Simulation summary

At the rev-vdW-DF2//r2SCAN+rVV10 level, the reaction Zn* + 2 F* + THF(g) → Zn vacancy + ZnF2(THF)(g) at a top Zn atom (originally bonded to 5 F) on ZnF2 (110) (in-plane supercell area: 1.65 nm2) (remark: not checked against measurements) shows an overall reaction energy per atom removed of 2.37 eV.

According to PBEsol on HSE06 geometries, substitutional vanadium on the Si site next to interstitial H in 4H-SiC (4H polytype, charge +1, spin 1/2, on the quasi-cubic site of Si, about C1 symmetry, nucleus: V with 1 H at 1.85 Å, 4 C at 1.89 to 2.19 Å and 3 Si at 2.55 to 2.62 Å, part of the defect and with the most spin) (remark: transition-metal guests' couplings missed their lab check; the orbital term is left out, and may be large) has an isotropic ⁵¹V hyperfine coupling a of -87.7 MHz and an axial ⁵¹V hyperfine coupling b (A∥ = a + 2b) of -74.4 MHz.

At the HSE06-D3//r2SCAN+rVV10 level, AsH3 on α-cristobalite SiO2 (101) with 4.9 F per square nanometre (non-dissociative adsorption, θ = 0.61 nm⁻²) (remark: not checked against measurements) shows an adsorption energy (negative if bound) of -0.29 eV.

According to transition-state theory on r2SCAN+rVV10, Ti/Ir(100) (single adatom) (remark: this method missed its lab check on barriers; the prefactor is assumed, and may be tenfold off) has a rate per path of exchange with a surface atom (25 °C) of 2.7e-15 s⁻¹, a rate per path of exchange with a surface atom (100 °C) of 7.6e-10 s⁻¹, a rate per path of exchange with a surface atom (250 °C) of 0.0012 s⁻¹ and a rate per path of exchange with a surface atom (400 °C) of 3.3 s⁻¹.